Calculated properties

Formula; Symmetry; System; Theory; Density of states effective mass of holes calculated with the HSE06 hybrid functional [m0]
B1 calcium polonide; -; -; HSE06 with spin-orbit coupling where it matters, at 300 K; 0.47
pyrite-type CdS2; Pa-3; carriers: holes; HSE06 with spin-orbit coupling where it matters, at 300 K; 1.45
wurtzite-stannite Cu2HgSiS4; -; -; HSE06 with spin-orbit coupling where it matters, at 300 K; 1.22
Sr2P2Se6; P21/c; -; HSE06 with spin-orbit coupling where it matters, at 300 K; 2.19